Computed values

Compound & Symmetry & Functional & Single-crystal elastic constant C44 [GPa] & Hill-averaged Poisson ratio \\
\hline
tetragonal FeIn5Ni4 & P4/mmm, #123 & SevenNet-l3i5 (machine-learned potential) & 38.37 & 0.422 \\